## α-cristobalite SiO2(101) with a single-silanol density of 4.9 nm⁻², band of the O-H stretch of hydrogen-bonded OH bonded to Si (the lower in wavenumber of 2 such; one mode per cell) at the reacting site after the step O-SiMe3* + ZrCp(NMe2)3 → O-Zr(C5H5)(NMe2)2* + SiMe3(NMe2) (earlier: SiMe3(NMe2) binds at O-H and loses NMe2 as HNMe2), 1.6 nm² cell
rev-vdW-DF2 results
remark: such values missed their lab check in r2SCAN+rVV10; the product may have lower forms
band position (harmonic approximation): 2393 1/cm

## monoclinic hafnium(IV) oxide, S(O)–N(O), charge +1, at a 3-fold site of O, C1 symmetry, local vibrational mode: the only one
HSE06 at r2SCAN's lattice results
remark: its lab check passed, but had no case like this; may lie within the host's longitudinal optical band
harmonic wavenumber ν̃: 862 1/cm

## clean Mo(110), band of the antisymmetric deformation of CH3 bonded to three Mo (2 modes per cell) at the reacting site after the step AlMe3 → AlMe2* + Me*, 1.1 nm² cell
PBEsol results
remark: such values missed their lab check in r2SCAN+rVV10; the product may have lower forms
harmonic freq. (intensity-weighted avg.): 1235 1/cm

## zinc blende gallium monoarsenide (F-43m), Si(Ga)–As(Ga), charge +1, Cs symmetry, local vibrational mode: the 3rd highest of 3
HSE06 at r2SCAN's lattice results
remark: the cell may be too small
harmonic wavenumber for a supercell of 64 lattice sites with single-k-point sampling: 374 1/cm

## (0001)-oriented β-Si3N4 with 6.0 NH2 and 6.0 NH surface species per nm², band of the Si-N stretch of NH2 bonded to Si (mixed with the rock of NH2 bonded to Si; one mode per cell) at the reacting site after the step N-MoCl4* + NH3 → N-MoCl3(NH2)* + HCl (earlier: MoCl5 binds at N-H and loses Cl as HCl; one surface proton had also moved), 1.5 nm² cell
PBEsol results
remark: such values missed their lab check in r2SCAN+rVV10; the product may have lower forms
band position (harmonic approximation): 886 1/cm

## amorphous InGaZnO4 with 6.9 OH per nm², band of the rock of CH3 bonded to Ga (the higher in wavenumber of 2 such; 2 modes per cell) at the reacting site before the step O-GaMe2* + H2O → O-GaMe(OH)* + CH4 (earlier: GaMe3 binds at O-H and loses Me as CH4), 1.2 nm² cell
r2SCAN+rVV10 results
remark: such values missed their lab check in r2SCAN+rVV10; one small patch, and a learned potential made the glass
harmonic freq. (intensity-weighted avg.): 758 1/cm
harmonic wavenumber with deuterium substituted for hydrogen: 601 1/cm

## 4H-carborundum (P6_3mc), Mg(Si)–C(Si), 4H polytype, charge +1, Cs symmetry, local vibrational mode: the highest of 4, mainly a stretch of C-C
r2SCAN results
remark: the ground state's spin is unsure
harmonic wavenumber ν̃: 1221 1/cm
harmonic LVM frequency (defect carbon as ¹³C instead of ¹²C): 1196 1/cm
harmonic frequency with one ¹²C atom 1.43 Å from the defect's C replaced by ¹³C: 1201 1/cm

## Si(110) with adsorbed H covering the rest of the surface, band of the bend of OH bonded to Si (mixed with the Si-O stretch of OH bonded to Si; motion of the slab's own bonds; one mode per cell) at the reacting site after the step H2O(g) → OH* + H* (at two bonded surface atoms (bare Si and bare Si)), 1.3 nm² cell
PBEsol results
remark: the product may have lower forms
band position (harmonic approximation): 877 1/cm

## bare Ru(0001), band of the antisymmetric Mo-Cl stretch of Cl bonded to Mo and Ru (one mode per cell) at the reacting site after the step MoCl4* → MoCl3* + Cl* (earlier: MoCl5 dissociates at its bond to Cl), 1.0 nm² cell
rev-vdW-DF2 results
remark: such values missed their lab check in r2SCAN+rVV10; the product may have lower forms
band position (harmonic approximation): 308 1/cm

## sapphire (aluminum(III) oxide), Y(Al)–C(Al), charge -1, C1 symmetry, local vibrational mode: the highest of 2 found about its light atoms
PBEsol at r2SCAN's lattice results
remark: its lab check passed, but had no case like this; the structure may be metastable in r2SCAN
harmonic wavenumber ν̃: 981 1/cm

## hexagonal gallium mononitride, N(i)–B(Ga), charge -1, Cs symmetry, local vibrational mode: the 4th highest of 10
r2SCAN results
harmonic wavenumber ν̃: 795 1/cm
harmonic LVM frequency for ¹⁰B instead of ¹¹B at the defect B site: 799 1/cm
mode wavenumber in the harmonic approximation (one N 1.65 Å from the defect's B labelled as ¹⁵N rather than ¹⁴N): 777 1/cm

## alpha-quartz germanium(IV) oxide, H(i)–H(i), charge 0, C2 symmetry, local vibrational mode: the highest of 5, mainly a stretch of H-H
r2SCAN results
harmonic wavenumber ν̃: 4437 1/cm
harmonic frequency with both H atoms of the defect replaced by D: 3139 1/cm